Simulation summary

Task: estimate the r²SCAN shifted to the HSE06 gap result for monoclinic Ga2TiO5 in C2/c.
Answer: refractive index at 589 nm (at 16° from c) 2.10, refractive index at 589 nm (at 37° from a) 2.18 and refractive index at 589 nm (along b) 2.23

Task: estimate the r²SCAN shifted to the HSE06 gap result for tetragonal barium titanate.
Answer: refractive index at 589 nm (across c) 2.34 and refractive index at 589 nm (along c) 2.26
Experiment gives it a refractive index of 2.44 (tetragonal, in the basal plane, wavelength within 546-633 nm) and a refractive index of 2.33 (point group 4mm, single crystal, along c).